Computed values

When Cu4Si2TeSe5 in #1 is calculated with PBEsol, the volume is 21.1 Å³ per atom.